Simulation summary

- glassy hafnium aluminum oxide (Al/(Hf+Al) = 0.46): r2SCAN+rVV10 (remark: a learned potential made the glass; this method failed its lab check; its conductivities tend to be low) κ at room temperature in the Allen-Feldman model 0.845 W m-1 K-1, thermal diffusivity at room temperature 0.339 mm²/s
- glassy silicon calcium oxide (Ca/(Si+Ca) = 0.27): r2SCAN+rVV10 (remark: a learned potential made the glass; this method failed its lab check; its conductivities tend to be low) κ at room temperature in the Allen-Feldman model 0.844 W m-1 K-1, thermal diffusivity at room temperature 0.444 mm²/s
- amorphous Si48Te52: r2SCAN+rVV10 (remark: a learned potential made the glass) specific heat capacity in the harmonic approximation at 500 K 0.300 kJ/(kg K), specific heat capacity in the harmonic approximation at 600 K 0.303 kJ/(kg K)
- melt-quenched amorphous Mo-Ni-P (18 at.% Ni and 14 at.% P, balance Mo): DFT-r2SCAN (remark: a learned potential made the glass; this method failed its lab check) κ_total(600 K) 11.7 W m-1 K-1
- glassy lanthanum zirconium oxide (Zr/(La+Zr) = 0.42): r2SCAN with HSE06's shift (remark: a learned potential made the glass) calculated optical band gap (Tauc) 5.215 eV, index of refraction at 633 nm 2.096
- glassy Ge-Se-Te-Sb (23 at.% Se, 23 at.% Te and 21 at.% Sb, balance Ge): r2SCAN+rVV10 (remark: a learned potential made the glass) mass density (ρ) 5.412 g/cm^3, modulus of elasticity in tension 27.141 GPa, average number of nearest neighbors per atom 2.930, mean bond distance 2.660 Å, ΔE_form -0.016 eV per atom
- glassy titanium niobium oxide (Nb/(Ti+Nb) = 0.29): r2SCAN+rVV10 (remark: a learned potential made the glass; this method failed its lab check; its conductivities tend to be low) harmonic (Allen-Feldman) thermal conductivity at 100 K 0.485 W m-1 K-1, harmonic (Allen-Feldman) thermal conductivity at 150 K 0.697 W m-1 K-1, harmonic (Allen-Feldman) thermal conductivity at 200 K 0.851 W m-1 K-1, harmonic (Allen-Feldman) thermal conductivity at 250 K 0.962 W m-1 K-1, harmonic (Allen-Feldman) thermal conductivity at 400 K 1.15 W m-1 K-1, harmonic (Allen-Feldman) thermal conductivity at 500 K 1.21 W m-1 K-1
- amorphous Si58N42 at 2.467 g/cm³: r2SCAN+rVV10 (remark: a learned potential made the glass) modulus of elasticity in tension 166.815 GPa, average number of nearest neighbors per atom 3.523, mean bond distance 1.939 Å, ΔE_form -0.645 eV per atom, P -4.711 GPa
- glassy zirconium aluminum silicon hafnium oxide (Al/(Zr+Al+Si+Hf) = 0.22, Si/(Zr+Al+Si+Hf) = 0.08, Hf/(Zr+Al+Si+Hf) = 0.07): r2SCAN+rVV10 (remark: a learned potential made the glass) specific heat capacity in the harmonic approximation at 500 K 0.583 kJ/(kg K), specific heat capacity in the harmonic approximation at 600 K 0.606 kJ/(kg K)
- glassy Te-Sn-S (8 at.% Sn and 7 at.% S, balance Te): r2SCAN+rVV10 (remark: a learned potential made the glass; its conductivities tend to be high) κ_min (Cahill-Pohl, 300 K) 0.24 W m-1 K-1, κ_min (Cahill-Pohl, high-T limit) 0.24 W m-1 K-1, P-wave velocity VP 2.22 km s⁻¹, vT 1.20 km s⁻¹
- glassy Te-Ge-Sb (40 at.% Ge and 8 at.% Sb, balance Te): r2SCAN+rVV10 (remark: a learned potential made the glass) mass density (ρ) 5.610 g/cm^3, modulus of elasticity in tension 28.210 GPa, average number of nearest neighbors per atom 2.913, mean bond distance 2.746 Å, ΔE_form 0.054 eV per atom
- glassy Se-Ge-Si (37 at.% Ge and 8 at.% Si, balance Se): r2SCAN+D3 (remark: a learned potential made the glass) energy of formation per atom -0.194 eV per atom